| Crystal | Symmetry | Case | Functional | E_form [eV] |
|---|---|---|---|---|
| In3Ga3PSb5 | Pmm2 | neutral In vacancy (next to 4 Sb), 24-atom cell, from the pure elements | SevenNet-0 (machine-learned potential) | 1.2 |
| Sn6Ge9Si | Cm | neutral Sn interstitial, 32-atom cell, from the pure elements | r²SCAN | 2.2 |
| YCo3Cu2 | P6/mmm, #191 | neutral v_Y, 36-atom supercell, referenced to the pure elements | PBEsol | 4.4 |
| Sr2Zn4Ga3Ge | C222, #21 | neutral v_Ga (4-fold site), 30-atom supercell, referenced to the pure elements | r²SCAN | 0.6 |